Simulation summary

We ran DFT (PBE) on monoclinic In4NPAs2 in No. 8 (+2% isotropic strain within the (001) plane) and found that its strain energy is 5.628 meV atom⁻¹ and its half-trace of the in-plane stress tensor (compression negative) is 1.772 GPa.